Calculated properties

With ωB97M-V//ωB97X-D3(BJ), we obtain for the gas-phase dissociative electron attachment e⁻ + TeH(vinyl) → Te(vinyl) + H⁻ (remark: not checked against measurements) a thermochemical reaction threshold ΔE(0 K) of 1.86 eV. Calculations on an O atom (neighbours Ga at 1.86 Å (which has 4 O), In at 2.15 Å (5 O), In at 2.18 Å (4 O); 3.04 Å from the defect) at an O vacancy (charge +1; the missing O was bonded to 2 In and 1 Ga; nearest metals Ga at 1.7 Å, In at 1.9 Å, In at 2.7 Å, Ga at 3.1 Å and Ga at 3.2 Å) in amorphous indium gallium oxide with an atomic In:Ga ratio of 1:1 with HSE06 on r2SCAN geometries (remark: not checked against measurements; a learned potential made the glass; this form is never the stable one in HSE06) yield a ¹⁷O isotropic hfcc of -68.0 MHz, a smallest-magnitude ¹⁷O A-tensor principal component of -51.0 MHz, a ¹⁷O hyperfine tensor eigenvalue of second-largest magnitude of -51.0 MHz and a principal ¹⁷O hyperfine coupling constant of largest magnitude of -102 MHz. Calculations on the second transition state in the aqueous cleavage of the In-As bond of In(OH)2(H2O)-AsH2 (a cluster model of InAs) by HF (3 further explicit waters, etchant at 1 mol/L, a path on which the metal first binds the new group; at this point: 3 H transfers) with ωB97M-V/SMD//B3LYP-D4 yield a Wiberg bond order between the central In and the leaving As of 0.72, an IAO partial charge of the central In of 1.41 e and an IAO charge q(As) of the leaving atom of 0.03 e. With r2SCAN with semicore states, we obtain for an O atom (bonded to 2 In and 2 Zn at 2.02 to 2.16 Å) in amorphous indium zinc oxide with an atomic In:Zn ratio of 1:2 (pristine, quenched model 1) (remark: such values missed their lab check; a learned potential made the glass) a nuclear quadrupole coupling constant C_Q of ¹⁷O of 1.74 MHz. With DFT (r2SCAN), we obtain for an In atom (bonded to 5 O; 3.53 Å from the defect) at interstitial H (charge +1; as a hydroxyl; nearest metals Ga at 2.5 Å, Zn at 2.6 Å, In at 2.7 Å, In at 2.9 Å and In at 3.1 Å) in a-In–Ga–Zn–O with cation ratio In:Ga:Zn = 3:1:1 (remark: not checked against measurements; a learned potential made the glass; without the cell's charged background, about 0.2 eV higher per unit of positive charge; with the core hole its sign may differ) an initial-state contribution to the In 1s binding energy shift from the average over In atoms in the defect-free film of 0.34 eV and an initial-state In 1s core-level shift (CLS) from the same atom's binding energy in the pristine structure of 0.05 eV. Calculations on a C atom (in C7H9Ru; bonded to H, 2 C and Ru; one of 4 alike) of the adsorbed product of the step O-H* + Ru(EtCp)2 → O-Ru(EtCp)* + EtCpH on hydroxylated α-Al2O3(0001) surface with 15.3 bridging OH groups per nm² (surface coverage 0.73 nm⁻²) with HSE06 ΔSCF on r2SCAN+rVV10 geometries (remark: not checked against measurements; the product may have lower forms) yield a core-level C 1s binding-energy shift (relative to C bonded to H, 2 C and Ru in gaseous Ru(EtCp)2, 1.43, 1.43 and 2.18 Å from its heavy neighbours) of -1.26 eV. Calculations on polar orthorhombic (Pca21) Hf0.5Zr0.5O2 with Mg on 3.12% of the cation sites and compensating vacancies on 1.56% of the O sites (clamped to the polar phase's (001) plane at -3% biaxial strain, in its own lowest orientation, one quasi-random Zr16Hf15MgO63 cell) with r2SCAN+rVV10 (remark: not checked against measurements) yield an energy above the polar Pca2_1 film of -61.9 meV per formula unit. Calculations on C-site H in 4H-silicon carbide (4H, C k site, +1 charge state, off-center H, free-carrier scattering neglected, defect concentration 1×10²⁰ cm⁻³, directionally averaged) with HSE06 (partly with r2SCAN force constants) + T-matrix and Boltzmann transport (remark: the same calculation in r2SCAN missed its lab check on dopants that give free carriers; the defect's scattering is probably a little low; from a small supercell, whose images affect the defect strongly; rough, as an atom is too loosely held to be harmonic) yield a loss of lattice thermal conductivity (LTC) at 300 K of 74 % and a thermal resistivity increment ΔW (300 K) of 6.1 m K/kW. Calculations on the PCl3 + Cl channel of gas-phase PCl4 dissociation with B2GP-PLYP-D3(BJ)//ωB97X-D3(BJ) (remark: not checked against measurements) yield a bond dissociation energy (BDE) at 0 K of 0.91 eV. With r2SCAN with semicore states, we obtain for a Zn atom (bonded to 4 O at 1.93 to 1.98 Å) in amorphous gallium zinc oxide with an atomic Ga:Zn ratio of 1:1 (pristine, quenched model 2) (remark: such values missed their lab check; a learned potential made the glass) a ⁶⁷Zn quadrupole coupling C_Q (eQV_zz/h) of -7.0 MHz. With DFT (r2SCAN), we obtain for an O atom (bonded to 3 In and 1 Zn; 3.20 Å from the defect) at an O vacancy (charge +2; the missing O was bonded to 2 In and 1 Zn; nearest metals Zn at 2.2 Å, In at 2.3 Å, In at 2.7 Å, Zn at 3.2 Å and In at 3.3 Å) in a-In–Ga–Zn–O with cation ratio In:Ga:Zn = 5:1:3 (remark: not checked against measurements; a learned potential made the glass; without the cell's charged background, about 0.2 eV higher per unit of positive charge; with the core hole its sign may differ) an initial-state contribution to the O 1s binding energy shift from the average over O atoms in the defect-free film of 0.96 eV and an initial-state O 1s core-level shift (CLS) from the same atom's binding energy in the pristine structure of -0.09 eV. Calculations on an O atom (bonded to 1 In, 1 Ga and 2 Zn at 1.87 to 2.09 Å) in a-In–Ga–Zn–O with cation ratio In:Ga:Zn = 2:1:1 (pristine, quenched model 4) with r2SCAN with semicore states (remark: such values missed their lab check; a learned potential made the glass) yield a nuclear quadrupole coupling constant C_Q of ¹⁷O of 3.69 MHz. Calculations on Hf-site In in hafnon (hafnium silicate) with DD-RSH-CAM (remark: a lower state may be missing; a charge may not be stable; this method missed its lab check on levels) yield an emission linewidth at 300 K for electron capture by the 0 charge state of 0.85 eV. Calculations on a pair of neutral C and K atoms in vacuum (lowest electronic state found, unrestricted calculation) with scalar-relativistic r2SCAN yield a ⟨S²⟩ value at R = 1.4 Å of 0.76, a ⟨S²⟩ value at R = 1.5 Å of 0.76, a ⟨S²⟩ value at R = 1.6 Å of 0.76, a ⟨S²⟩ value at R = 1.8 Å of 3.76, a ⟨S²⟩ value at R = 2 Å of 3.76 and a ⟨S²⟩ value at R = 2.2 Å of 3.75. Calculations on Zr on Cu's site at the 1/2⟨110⟩ 60° dislocation in Cu in Fm-3m (Burgers vector 1/2⟨110⟩, line along ⟨110⟩, glide plane (111), one defect per 7.6 Å of line) with DFT-PBEsol yield a nearest-neighbor distance of Zr in the bulk of 2.57 Å and a Lowdin charge of Zr, bulk of -0.60 e. Calculations on an F atom (in F4W; bonded to W, and to Mo of the surface; one of 3 alike) of the adsorbed product of the step WF5* → WF4* + F* (earlier: WF6 dissociates at its bond to F) on clean Mo(110) (surface coverage 0.89 nm⁻²) with r2SCAN on r2SCAN+rVV10 geometries (remark: the product may have lower forms) yield a net Bader charge of the fluorine atom in the ground state of -0.70 e, a final-state partial charge on F from Bader analysis, including the charge of the core hole of -0.04 e, a change in adsorbate Bader electron population from the ground state to the core-hole state (overestimates electron transfer) of 0.70 and a spread of initial-state F 1s binding-energy shifts over like sites (maximum minus minimum) of 0.32 eV. With binary-encounter-Bethe (BEB) theory on Hartree-Fock orbitals with an ωB97M-V threshold, we obtain for gaseous SiH2(OH2) (name: aquadihydridosilicon) (remark: not checked against measurements) a total electron-impact ionization cross section Q_ion(70 eV) of 7.19 Å², a total electron-impact ionization cross section Q_ion(100 eV) of 6.71 Å², a total electron-impact ionization cross section Q_ion(200 eV) of 5.06 Å², a total electron-impact ionization cross section Q_ion(500 eV) of 2.88 Å² and a total electron-impact ionization cross section Q_ion(1000 eV) of 1.73 Å². With LAK, we obtain for monoclinic Ni7Zr2 in #12 (r²SCAN geometry, a < c < b setting) a mean Fermi velocity vF of 2.85 ×10⁵ m/s. Calculations on a Ga atom (neighbours O at 1.84, 1.85 and 1.91 Å; nearest metal Ga at 2.96 Å; 1.61 Å from the defect) with the most spin in its sphere at an O vacancy (charge +1; the missing O was bonded to 1 Ga and 3 Zn; nearest metals Ga at 1.6 Å, Zn at 2.3 Å, Zn at 2.4 Å, Zn at 2.5 Å and Ga at 3.5 Å) in amorphous gallium zinc oxide with an atomic Ga:Zn ratio of 1:2 with HSE06 on r2SCAN geometries (remark: a learned potential made the glass; this form is never the stable one in HSE06) yield a l = 0 component of the spin population in the atom's PAW augmentation sphere of 0.100 electrons, a np↑ − np↓ within the atomic PAW sphere of 0.111 electrons and a d-projected spin population within the atomic PAW sphere of 0.010 electrons. With harmonic transition-state theory on rev-vdW-DF2, we obtain for the reaction cyclo[CH2CH2CH2CH2CHCH]* → cyclo[CH2CH2CH2CHCHCH]* + H* on Co(0001) (remark: this method missed its lab check on barriers) a log10 of the rate constant of the forward reaction in s⁻¹ at 200 °C of 11.4, a log10 of the rate constant of the forward reaction in s⁻¹ at 300 °C of 11.7, a log10 of the rate constant of the forward reaction in s⁻¹ at 400 °C of 11.9, a log10 kb (s⁻¹ per site, unit coverages) at 300 °C of 8.2 and a log10 of the reaction probability per gas-surface collision at 300 °C of 0.0. With PBE0-D3(BJ)//ωB97X-D3(BJ) (ωB97X-V for some structures), we obtain for the reactant complex of the gas-phase oxidative addition Ru(PhEt) + HI → RuH(PhEt)I (triplet; PhEt: ethylbenzene) (remark: not checked against measurements) a ΔH(298 K) relative to separated reactants of -81.3 kJ mol⁻¹. Calculations on a surface Si atom (bonded to 4 Ni, and to C of the adsorbate; 0.1 Å above the adsorbate-free surface's top heavy atom) beside intact adsorbed CF on clean (010) face of orthorhombic NiSi (Pnma, shortest axis b) (surface coverage 0.89 nm⁻²) with r2SCAN on r2SCAN+rVV10 geometries (remark: the thin slab distorts; the surface is metastable, as it has a lower form; a bond of the surface opens) yield a net Bader charge of the silicon atom in the ground state of 1.05 e and a final-state partial charge on Si from Bader analysis, including the charge of the core hole of 0.20 e. Calculations on gaseous LaBr3 (name: lanthanum tribromide) with ωB97X-D3(BJ) yield a charge on the La atom from Hirshfeld population analysis (HPA) of 0.88 e and a Hirshfeld charge q(Br) per atom of -0.29 e. Calculations on Ru in an interstitial position in monoclinic hafnia (charge +1, spin 1/2, about Ci symmetry, nucleus: O with 4 Hf at 2.15 to 2.28 Å, 2.67 Å from the atom with the most spin, mean of 2 alike) with DD-PBE0 on HSE06 geometries (remark: the sign means little, as η is near 1) yield a ¹⁷O quadrupole coupling constant of 1.12 MHz. Calculations on the gas-phase ion-pair formation e⁻ + SbCl2(NHMe) → SbCl2⁻ + NHMe⁺ (rearranged) + e⁻ with CCSD(T)//ωB97X-D3(BJ) (remark: not checked against measurements; a ground state's spin is unsure) yield a thermochemical reaction threshold ΔE(0 K) of 6.76 eV. With ωB97M-V//ωB97X-D3(BJ), we obtain for the gas-phase dissociative ionization e⁻ + GaMe2(nBu) → GaMe(nBu)⁺ + CH3 + 2 e⁻ (remark: not checked against measurements) a thermochemical reaction threshold ΔE(0 K) of 8.78 eV. With ωB97M-V//ωB97X-D3(BJ), we obtain for gaseous HfCp2 (name: bis(cyclopentadienyl)hafnium) (remark: more diffuse functions might bind the anion more) a Hf(5d) character of the attached electron's orbital at the anion's equilibrium geometry of 62 %, a C(2p) character of the attached electron's orbital at the anion's equilibrium geometry of 20 %, a Hf(6s) character of the attached electron's orbital at the anion's equilibrium geometry of 6 %, a weight of the relaxed anion's excess-electron orbital outside the span of the occupied free-atom shells of 11 % and a root-mean-square orbital radius r_rms of the excess electron (relaxed anion) of 2.3 Å. Calculations on the aqueous conversion of [Co(C3H5NO2S)(H2O)3] (octahedral, quartet, ligand bound by 1 amine N, 1 carboxyl O and 1 thiol S) to [Co(C3H5NO2S)(H2O)2] (trigonal bipyramidal, quartet, ligand bound by 1 amine N, 1 carboxyl O and 1 thiol S) (balanced by liquid water; ligand, in any protonation state: L-cysteinate) with PBE0-D3(BJ)/SMD//B3LYP-D4 with no outer waters (remark: not checked against measurements) yield a standard Gibbs energy change at 25 °C of -0.6 kJ mol⁻¹. With hybrid DFT (HSE06), we obtain for antisite Ga on the N sublattice in gallium nitride (charge +3, spin 1/2, about Cs symmetry, nucleus: N with 4 Ga at 1.93 to 1.96 Å, 2.91 Å from the atom with the most spin, mean of 2 alike) (remark: this charge is never the stable one) a smallest-magnitude principal value of the ¹⁴N hyperfine tensor of 20.4 MHz, a ¹⁴N A-tensor eigenvalue of intermediate magnitude of 20.6 MHz, a principal ¹⁴N hyperfine coupling constant of largest magnitude of 35.2 MHz and a core-polarization contribution to the ¹⁴N isotropic hyperfine coupling constant of -4.62 MHz. Calculations on the gas-phase reaction InCl2(NEt2) → InCl2(NHEt) + C2H4 with r2SCAN-D4//PBE0-D3(BJ) (remark: not checked against measurements; the program warned about an electronic state) yield an enthalpy of activation, ΔH‡, at T = 298 K for one step of 234.9 kJ mol⁻¹. Calculations on one Ir atom on unsupported monolayer h-BN with a di-vacancy defect (adsorption minimum, periodically repeated 70-atom sheet) with HSE06+rVV10 on r2SCAN+rVV10 geometries yield a highest occupied eigenvalue aligned to the electrostatic vacuum potential on the atom's side of -5.57 eV and an absolute LUMO level on the vacuum scale, atom side of -3.77 eV. Calculations on an In atom (neighbours O at 2.06, 2.08, 2.19 and 2.27 Å; H at 1.85 Å; nearest metal In at 3.13 Å; 1.85 Å from the defect) at an O vacancy holding two H (charge +2; as one H on metal and a hydroxyl; the missing O was bonded to 2 In and 1 Zn; nearest metals In at 2.0 Å, In at 2.3 Å, Zn at 2.7 Å, Ga at 3.4 Å and Ga at 3.6 Å) in InGaZnO4 in the amorphous phase with HSE06 ΔSCF on r2SCAN geometries (remark: not checked against measurements; a learned potential made the glass; the structure isn't a minimum in HSE06; without the cell's charged background, about 0.2 eV higher per unit of positive charge) yield an In 3d binding energy relative to the average for indium in the defect-free film of 0.55 eV.